First-principles data

| Formula | System | Theory | Remark | Result |
|---|---|---|---|---|
| C substituting for Si at the Σ5 (310)[001] symmetric tilt grain boundary in fluorite NiSi₂ | solute coverage of one atom per 0.92 nm² | DFT-PBEsol | not checked against measurements | energy change on moving the solute from a substitutional site in bulk NiSi₂ to the most stable segregation site -2.24 eV |
| Cl substituting for Si at the coincidence interface of Si-terminated NiSi2(111) with Ti-terminated TiN(111) | substituting for Si 2.7 Å from the interface plane, one solute atom per 0.88 nm², matched at 7:12 surface cells, rotated by 10.9°, TiN strained by -2.8% and -2.8% | DFT-r2SCAN | not checked against measurements; an idealized interface, with no sites tried inside the TiN; the solute relaxes over 1 Å off that site | solute binding energy relative to a substitutional site in bulk NiSi₂, negative if bound -0.78 eV |
| Sb substituting for Si at the metastable form of the coincidence interface of Si-terminated NiSi2(111) with O-terminated α-quartz SiO2(0001) | areal solute density 1/0.88 nm⁻², commensurate 7:4 surface cells, θ = 19.1°, ε(SiO₂) = 2.4%, 2.4% | RPBE | not checked against measurements; an idealized interface, with no sites tried inside the SiO2; the partner has distorted; the clean interface may be only metastable | energy change on moving the solute from a substitutional site in bulk NiSi₂ to the most stable segregation site -1.99 eV |